wurtzite InN (space group P63mc); r2SCAN+rVV10; net moment 0.00 μB/atom
LaWB4 (space group Pbam, #55); HSE06 hybrid DFT; net moment 0.00 μB/atom
Be2GeSiN4 (space group Pc); r2SCAN meta-GGA; net moment 0.00 μB/atom
Ti7TaC8 (space group Fm-3m, #225); r2SCAN meta-GGA; net moment 0.00 μB/atom
Y2Ti3O9 (space group P21/c, #14); r2SCAN meta-GGA; net moment 0.00 μB/atom
HfTaW2C (space group P4/mmm, #123); r2SCAN meta-GGA; net moment 0.00 μB/atom
Cs2Te (space group P42/mnm, #136); r2SCAN meta-GGA; net moment 0.00 μB/atom
CaTiO3 (space group R-3c, #167); HSE06 hybrid DFT; net moment 0.00 μB/atom
Ag6ZnSi (space group P-6m2); r2SCAN meta-GGA; net moment 0.00 μB/atom
NbNOF6 (space group P42cm, #101); r2SCAN+rVV10; net moment 0.00 μB/atom
MnSi4P5 (space group P1); r2SCAN meta-GGA; net moment 0.00 μB/atom
BeCdSn2P4 (space group I-4, #82); HSE06 hybrid DFT; net moment 0.00 μB/atom
HfGeCl6 (space group R3, #146); r2SCAN meta-GGA; net moment 0.00 μB/atom
AlW2O6 (space group P42/mnm, #136); r2SCAN meta-GGA; net moment 0.00 μB/atom
Sr9O7 (space group P-6m2, #187); r2SCAN+rVV10; net moment 0.00 μB/atom
InGaTe5 (space group I-4); r2SCAN meta-GGA; net moment 0.00 μB/atom
Mo2Si3As3SeS3 (space group P-6, #174); r2SCAN+D4; net moment 0.00 μB/atom
Sc2TiO5 (space group Cmc21, #36); r2SCAN meta-GGA; net moment 0.00 μB/atom
NiGe3 (space group Im-3, #204); DFT (PBEsol); net moment 0.00 μB/atom
Re4Os2Ir (space group Cmcm, #63); r2SCAN meta-GGA; net moment 0.00 μB/atom
Pt4Hf3S14 (space group R-3, #148); r2SCAN+rVV10; net moment 0.00 μB/atom
YGaC (space group Cmcm, #63); vdW-DF-cx; net moment 0.00 μB/atom
AlSi4C4N (space group Pmn21, #31); r2SCAN meta-GGA; net moment 0.00 μB/atom
HgTe3 (space group Im-3m, #229); r2SCAN+rVV10; net moment 0.00 μB/atom
KAg3Sn4Ge3Si3As12 (space group P1); r2SCAN+rVV10; net moment 0.00 μB/atom
sillimanite (Al2SiO5) (space group Pnma); r2SCAN meta-GGA; net moment 0.00 μB/atom
1T-PtS2; r2SCAN+rVV10; net moment 0.00 μB/atom
RbSn16Si3Sb3 (space group R3m, #160); r2SCAN meta-GGA; net moment 0.00 μB/atom
AgAlSi2AsP3 (space group P1, #1); r2SCAN meta-GGA; net moment 0.00 μB/atom
orthorhombic AgNO3; HSE06+D3; net moment 0.00 μB/atom
HgZnAsI (space group Pna21, #33); r2SCAN+rVV10; net moment 0.00 μB/atom
SrTe3O8 (space group P42/m, #84); r2SCAN meta-GGA; net moment 0.00 μB/atom